{"formula": "Fm-3m YSb(100) on I41/amd HfSiO4(110)", "xc": "r2SCAN+rVV10 with HSE06 band edges", "remark": "this method failed a lab check: a barrier's change between two metals on one substrate", "Schottky barrier Φn [eV]": 2.16, "Schottky barrier Φp [eV]": 5.13}